DFT results

crystal & case & method & remark & min. E$_{seg}$, E(most stable segregation site) − E(most stable site in bulk Mo) [eV] \\
\hline
P at the Σ9 (221)[1$\bar{1}$0] symmetric tilt grain boundary in bcc Mo & 1.12 solute atoms per nm² & GGA-PBEsol & the same calculation in r2SCAN missed its lab check & -2.01 \\